Crystal & Space group & Case & Theory & Remark & Highest optical phonon frequency at Γ [cm-1] \\
\hline
orthorhombic Ta4ZrNbW2Co4 & Amm2 & (001)-plane biaxial strain: +1.5% & r2SCAN & without LO-TO splitting & 316 \\
tetragonal Sc-Ni-Zn compound Sc3Ni2Zn & P4/mmm & - & r2SCAN & without LO-TO splitting & 269 \\
HgZnSeTe & Cc & - & PBEsol & without LO-TO splitting & 214 \\
monoclinic ordered Sn0.25Si0.25Ge0.5 & Pm & +1% axial strain in the [010] direction & r2SCAN & without LO-TO splitting & 382 \\